GaBNAs (P3m1, No. 156) | rev-vdW-DF2 | density of states within about 0.2 eV of the Fermi energy: 0.234 states/eV per atom | average vF: 9.654 10⁵ m/s
InScAsI (P-6m2, No. 187), at 3 GPa | vdW-DF-C09 | density of states within about 0.2 eV of the Fermi energy: 0.506 states/eV per atom